DFT results

| crystal | space group | theory | formation energy [eV per atom] | observed |
|---|---|---|---|---|
| LaPtSn2 | Immm | r2SCAN | -0.95 | - |
| Ca$_{2}$MnO$_{4}$ | Cmce, #64 | r2SCAN+rVV10 | -2.90 | - |
| HoNiBi | F$\bar{4}$3m, #216 | r2SCANh | -0.83 | - |
| Ca$_{3}$Pd$_{2}$ | R$\bar{3}$, #148 | r2SCAN | -0.62 | - |
| GaSe | I4/mmm | r2SCAN+rVV10 | -0.45 | GaSe (phase not stated): formation enthalpy -161.2 kJ/mol |
| NbSe$_{3}$ | Cmcm, #63 | rev-vdW-DF2 | -0.66 | - |
| Hf$_{2}$ZrN | Cmmm, #65 | r2SCAN | -1.05 | - |
| ZnSiO$_{3}$ | Ibam, #72 | HSE06 | -2.37 | ZnSiO3 (phase not stated): formation enthalpy -294.6 kcal/mol (298 K) |